Crystal & Symmetry & System & Method & Remark & kL (300 K, defect conc. 1e21 cm⁻³) [W/m·K] \\
\hline
zinc-blende GeSi & F-43m & Co on Si's site, ordered model, neutral, 1 unpaired electron & HSE06 (partly with r2SCAN force constants) + T-matrix and Boltzmann transport & the same calculation in r2SCAN missed its lab check; leaves out scattering by the defect's spin or reorientation; rough, as it's largely extrapolated to long waves; rough, as its electronic state depends on the k-points; the real, disordered material conducts heat much less well & 9.55 \\